Calculated properties

1. Mo₃S₃I [R-3, rhombohedral], neutral Mo-site vacancy, supercell size: 28 atoms: vdW-DF-C09 D(E) averaged from about 0.4 eV below to about 0.4 eV above EF 0.438 states/eV per atom
2. ordered Hf₀.₂₅Zr₀.₂₅Ti₀.₅N(110) slab [P4mm, tetragonal], 8.8 Å thick layer: MS-B86bl (remark: doubtful: it includes the strain energy of another functional's geometry) E_surf 1.29 J m-2
3. SrMoF₆(001) slab [Fm-3m, cubic], 13.0 Å thick layer: DFT-HSE06 (remark: doubtful) conduction band minimum below the vacuum level 5.35 eV
4. CaCoSb₂ [P4/nmm, tetragonal]: DFT-HSE06 magnetic moment 0.46 μB per atom
5. Rh2Cu5 [C2/c], (001) surface, 10.0 Å film: r²SCAN+D3(BJ) E_surf 2.71 J m-2
6. Co₃Zn₂Ge₂, thin (0001)-oriented layer, thickness t ≈ 13 Å (ordered-cell indices): DFT-PBEsol D(E) averaged from about 0.2 eV below to about 0.2 eV above EF 0.623 states/eV per atom
7. B₃N₂As [P3m1, trigonal], neutral native N interstitial, supercell size: 48 atoms: r²SCAN+SOC D(E) averaged from about 0.4 eV below to about 0.4 eV above EF 0.050 states/eV per atom
8. Ba₂Cu₂O₃, thin (100)-oriented layer, thickness ≈ 13 Å, indices referred to the ordered cell, Pb substituted for the outermost Ba: DFT (LDA) ionization potential 4.61 eV
9. MoPtNi2 [I4/mmm], neutral Pt vacancy, 32-atom cell: DFT-r2SCAN D(E) averaged from about 0.4 eV below to about 0.4 eV above EF 0.846 states/eV per atom
10. Zr3Ti3Ir2 [R32]: AM05 D(E) averaged from about 0.4 eV below to about 0.4 eV above EF 1.225 states/eV per atom
11. WMoIrAg(010) slab [Pmm2, orthorhombic], 20.2 Å thick layer: r²SCAN+SOC D(E) averaged from about 0.2 eV below to about 0.2 eV above EF 0.739 states/eV per atom
12. ScCuIn(10-10) slab [P-62m, hexagonal], 12.7 Å thick layer: HISS work function 3.80 eV
13. Hf4C3N, (110) film, about 11 Å thick ({100} on the underlying cubic axes), with O for the outermost C: DFT-r2SCAN D(E) averaged from about 0.2 eV below to about 0.2 eV above EF 0.391 states/eV per atom
14. Be₁₂Nb [I4/mmm, tetragonal], neutral Be on the Nb site, supercell size: 52 atoms: optB88-vdW D(E) averaged from about 0.4 eV below to about 0.4 eV above EF 0.179 states/eV per atom
15. AmOCl [P4/nmm], (100) surface, 5.9 Å film: DFT-HSE06 maximum site-projected spin moment 5.412 Bohr magnetons
16. Cs₂TaBr₆(110) slab [Fm-3m, cubic], 11.3 Å thick layer: DFT-HSE06 (remark: doubtful: it includes the strain energy of another functional's geometry) E_surf 0.05 J m-2
17. CaAg₆Ga₄ [P-6m2, hexagonal]: DFT (LDA) D(E) averaged from about 0.4 eV below to about 0.4 eV above EF 0.360 states/eV per atom
18. ScO₂ [C2/m, monoclinic]: DFT-HSE06 E_form -3.03 eV atom⁻¹
19. TiCo₃(100) slab [I4/mmm, tetragonal], 5.3 Å thick layer: TASK (remark: doubtful) work function 3.88 eV
20. CaCuP [P63/mmc], Ge substituting for P, 25% Ge: DFT-PBEsol D(E) averaged from about 0.4 eV below to about 0.4 eV above EF 0.199 states/eV per atom
21. HfO₂(001) slab [C2/m, monoclinic], 8.1 Å thick layer: DFT-HSE06 calculated energy gap 5.96 eV [experiment: bulk HfO2 (monoclinic, P21/c): band gap = 5.8 eV]
22. Sr₃Mn₂FeO₉ [P3m1, trigonal]: DFT (LDA) D(E) averaged from about 0.4 eV below to about 0.4 eV above EF 0.390 states/eV per atom, spin polarization near the Fermi level 26.86 %, maximum site-projected spin moment 2.737 Bohr magnetons
23. Y₂GaTe [C2/c, monoclinic], Ga-site Si, on 1 of 10 sublattice sites: r²SCAN+SOC D(E) averaged from about 0.4 eV below to about 0.4 eV above EF 0.531 states/eV per atom
24. ordered ScTe₀.₅Se₀.₅ [P-6m2, hexagonal], neutral He interstitial, supercell size: 36 atoms: DFT-r2SCAN D(E) averaged from about 0.4 eV below to about 0.4 eV above EF 0.690 states/eV per atom
25. MgAg₅Ga₆ [C2/m, monoclinic], neutral Mg on the Ag site (next to 6 Ag and 6 Ga), supercell size: 36 atoms: r²SCAN-L D(E) averaged from about 0.4 eV below to about 0.4 eV above EF 0.337 states/eV per atom
26. HfTiNi2Si2 [R3m], neutral Ni vacancy (next to 3 Hf, 4 Si and 1 Ti), 24-atom cell: DFT-PBEsol calculated largest spacing between adjacent energy levels near the Fermi level 0.204 eV, calculated energy of the lowest unoccupied state relative to the highest occupied state 0.204 eV
27. SiTe [Cmc2₁, orthorhombic]: PET-OMat-S+D3(BJ) (machine-learned potential) (remark: doubtful: it relaxed to a cell whose proportions differ from the given one's by over 8%) E_form 0.01 eV atom⁻¹
28. Co₃Pt₄Cu(110) slab [P4/mmm, tetragonal], 5.7 Å thick layer: DFT-HSE06 calculated energy gap 0.00 eV
29. NaNdSe₂(11-20) slab [R-3m, rhombohedral], 4.2 Å thick layer: PBEsol+SOC conduction band minimum below the vacuum level 4.21 eV
30. Ni2AgAl3 [P4/mmm]: DFT-r2SCAN C33 153.0 GPa, C44 85.23 GPa, ν_VRH 0.312, polycrystalline P-wave velocity 5.900 km/s, transverse elastic wave velocity in the polycrystal 3.083 km/s, elastic-constant Debye temperature TD 434.4 K
31. Li₄OBr₂ [I4/mmm, tetragonal], Li-site Mg (10-fold site), on 1 of 36 sublattice sites: DFT-HSE06 calculated largest spacing between adjacent energy levels near the Fermi level 4.816 eV, calculated energy of the lowest unoccupied state relative to the highest occupied state 0.405 eV, net μ_spin per cell 1 Bohr magnetons, maximum site-projected spin moment 0.075 Bohr magnetons
32. Sr2Ca3LaTe6 [C2/m]: DFT-PBEsol D(E) averaged from about 0.4 eV below to about 0.4 eV above EF 0.277 states/eV per atom